[DFT (PBEsol)] Fe-Ni compound Fe4Ni (R-3m, rhombohedral), (10-11)-oriented surface, 4.2 Å thin film: magnetization M = 2.2 μB per atom
[r2SCAN meta-GGA] Ti-Ru-Ga compound Ti5Ru4Ga (P4/mmm, tetragonal), (110)-oriented surface, 4.3 Å thin film: surface energy = 2.3 J/m2
[SOGGA] HfTiNi2Si2 (Pmn21): DOS within ~0.4 eV of E_F = 0.488 states/eV per atom
[HSEsol] HfPtSe2Te2 (P-3m1), Bi substituting for Te, 1 in 8: DOS within ~0.4 eV of E_F = 0.173 states/eV per atom
[HSE06 hybrid DFT] K2NiF4-type Ca2SiO4 (I4/mmm), Pt substituting for Ca, 1 in 10 (remark: doubtful: it includes the strain energy of another functional's geometry): substitution energy = 8.5 eV
[HSE06 hybrid DFT] titanium zinc nitride (Ti2ZnN) (P63/mmc, hexagonal), C_N defect, 1 out of 8: DOS within ~0.4 eV of E_F = 0.344 states/eV per atom
[r2SCAN-L] alpha-Ga4GeO8, Mo_Ga defect (4-fold site), 25% Mo substitution: computed maximum gap around the Fermi energy = 1.813 eV, computed E_LUMO − E_HOMO = 0.000 eV
[SevenNet-0 (machine-learned potential)] Fe-Co-Pd compound Fe3Co5Pd2 (P3m1, trigonal): elastic constant C44 = 3.59 GPa, polycrystalline Poisson's ratio ν (Hill average) = 0.429